According to HSE06 hybrid DFT, the (010) surface of Ca2Pt2Cd (Immm) (5.8 Å film) has a calculated band gap of 0.00 eV.
According to r2SCAN meta-GGA, MgSc6Cu5 (Cmmm) has a density of states within about 0.4 eV of the Fermi level of 0.752 states/eV per atom.
At the r2SCAN meta-GGA level, Ga at the Cd position (Ga_Cd) (site 2 of 3) in Cd3PI3 (Pm, no. 6) (1 out of 12) shows a net spin moment of the cell of 1 μB and a largest spin moment on one atom of 0.246 μB.
According to rVV10, a neutral vacant In site (Vac_In) (site 1 of 2) in In2Ga2S3Te (P3m1, no. 156) (simulation box of 32 atoms) has a calculated widest gap near the Fermi level of 0.459 eV and a calculated gap between filled and empty levels of 0.000 eV.
At the HSE03 level, the (10-10) surface of Pd6Ge2Sb (P-62m) (6.2 Å film) shows a density of states within about 0.2 eV of the Fermi level of 0.264 states/eV per atom.
According to rev-vdW-DF2, In at the Si position (In_Si) (site 2 of 7) in Ge7Si7C2 (P1, no. 1) (1 out of 14) (remark: doubtful: it includes the strain energy of another functional's geometry) has a substitution energy of 1.12 eV.
According to r2SCAN meta-GGA, Ir substituting for Ru in TaRuRh2 (P4/mmm) (1 in 8) has a density of states within about 0.4 eV of the Fermi level of 0.694 states/eV per atom.
According to HSE06 hybrid DFT, the (100) face of Cs2AuMnBr6 (I4/mmm, no. 139) (15.4 Å thick film) has a net magnetic moment of 0.40 μB per atom.